Simulation summary

At the rev-vdW-DF2//r2SCAN+rVV10 level, the etch step (*O)2SiF2 + H(g) → (*O)SiF2• + *OH (H• breaking the Si-O back bond, from the O side) on amorphous SiO2 with 4.1 F per nm² (at a site with one Si that starts bonded to F at 1.56, F at 1.58, O at 1.60 and O at 1.61 Å, whose 1.61 Å bond breaks, 1.45 nm² cell) (remark: not checked against measurements; one patch of a glass that a learned potential made; one site of one small amorphous model; the surface is metastable, as it has a lower form) shows an energy of adsorption before reaction (negative = favourable) of -0.03 eV.